Calculated properties

We ran DFT-PBE on B2 Mg2 Mn1 Pt5 [P4/mbm] and found that its net magnetic moment is 0.43 μB/atom.